MgZrCuAg (F4̄3m) by LDA → volume per atom 17 Å³/atom
Ge3SnO6 (R-3) by r2SCAN (remark: doubtful) → elastic constant C13 50.36 GPa, elastic constant C33 237.9 GPa, elastic constant C44 68.63 GPa, Poisson's ratio from the Hill-averaged bulk and shear moduli 0.238, polycrystalline longitudinal elastic wave velocity vl 6.482 km/s, polycrystalline shear wave velocity 3.802 km/s
Ca₂WO₅ (C2/c) by PBEsol → formation energy from the elements -2.8 eV per atom
Au₂CrO₂ (P3̄m1), +1% biaxial strain parallel to (0001), zero out-of-plane strain by r2SCAN+rVV10 (remark: doubtful) → density of states N(E) averaged over approximately EF ± 0.2 eV 0.359 states/eV per atom
RbScTe₂ (R3̄m), -1% [11̄00] uniaxial strain by r2SCAN → a 4.303 Å, lattice parameter c 25.39 Å, ρ 4.688 g/cm^3, mean nearest-neighbour distance 3.123 Å, distance from tellurium to the closest atom in its first coordination shell 2.958 Å, longest Te bond length in the first coordination shell 2.971 Å
Zr₂InMg (P4/mmm) by PBEsol → bulk resistivity at room temperature 32 uOhm cm
Pb₂CdSnTe₄ (R3m), -1% [0001] uniaxial strain by HSE06 → volume per atom 32 Å³/atom
ordered PtI₁.₂₅Br₀.₇₅ (P1) by r2SCAN+SOC → theoretical VBM–CBM gap 1.3 eV
Sc₃Ni₂Hg (P4/mmm) by rMS-RPBEl → formation energy from the elements -0.5 eV per atom
BaLaAgS₃ (Cmcm), -1.5% [001] uniaxial strain by PBEsol → lowest q = 0 optical phonon frequency ν_opt (minus sign if imaginary) 49.34 cm-1
Cs2ScInTe4 (C2) by r2SCAN+D3(BJ)-ATM → theoretical VBM–CBM gap 2.3 eV
CuNb2S5O (P1), +3% uniaxial strain along [010] by HSE12s → volume per atom 22 Å³/atom
K₄Ca₂Cd₂BiSb₃ (Fmm2) by PBEsol → volume per atom 34 Å³/atom
TaPtCu (P6̄m2) by PBEsol → elastic constant C13 110.5 GPa, elastic constant C33 498.9 GPa, elastic constant C44 53.22 GPa, orientationally averaged unscreened plasma frequency 6.132 eV, ωp (basal plane) 5.459 eV, c-axis Drude plasma frequency 7.293 eV
Tl₃OI (Pm3̄m) by N12 (remark: without LO-TO splitting) → maximum zone-center phonon frequency (no LO-TO splitting) 51 cm-1
MgAs₃P (Pc) by HSE06 → avg. distance from P to its 2 NNs 2.309 Å, avg. distance from As to its 2 NNs 2.372 Å